At the hybrid DFT (HSE06) level, Cd1 N3 Sr1 Ta1 (space group No. 9) shows a calculated energy band gap of 3.0 eV.